{"formula": "S5SnTeV2", "sg": "P3m1, no. 156", "xc": "LDA", "calculated bandgap [eV]": 0.00}
{"formula": "CuIn2", "sg": "P-3m1, no. 164", "xc": "r2SCAN+D3(BJ)", "calculated bandgap [eV]": 0.00}
{"formula": "Ti3O", "sg": "R32", "case": "at 2 GPa", "xc": "GFN1-xTB (tight binding)", "calculated bandgap [eV]": 0.00}
{"formula": "CFI3", "sg": "Pnma, no. 62", "xc": "mBEEF", "calculated bandgap [eV]": 2.34}
{"formula": "AgAuGa2Se4", "sg": "C2, no. 5", "xc": "HSE06", "calculated bandgap [eV]": 0.81}
{"formula": "Mg4SnSe5", "sg": "R-3m", "case": "+1.12% shear strain between [0001] and [11-20]", "xc": "HSE06", "calculated bandgap [eV]": 1.37}
{"formula": "AlCuSe3Zn", "sg": "Cm, no. 8", "xc": "LDA", "calculated bandgap [eV]": 0.38}
{"formula": "Ba2O5Pd3", "sg": "Cmmm, no. 65", "case": "under 15 GPa", "xc": "PBEsol", "calculated bandgap [eV]": 0.00}
{"formula": "O6Pt3Tc", "sg": "Cmmm, no. 65", "case": "biaxially strained by +3% in the (010) plane, cell otherwise fixed", "xc": "r2SCAN+SOC", "calculated bandgap [eV]": 0.00}
{"formula": "AsI6Li2Tl", "sg": "R-3, no. 148", "xc": "HSE06", "calculated bandgap [eV]": 2.63}
{"formula": "In2Ta3V3", "sg": "I4mm, no. 107", "xc": "r2SCAN", "calculated bandgap [eV]": 0.00}
{"formula": "AgCu2FrS2", "sg": "C2/m, no. 12", "case": "C2/m-ordered, unlike-pair fraction 33%", "xc": "r2SCAN", "calculated bandgap [eV]": 1.89}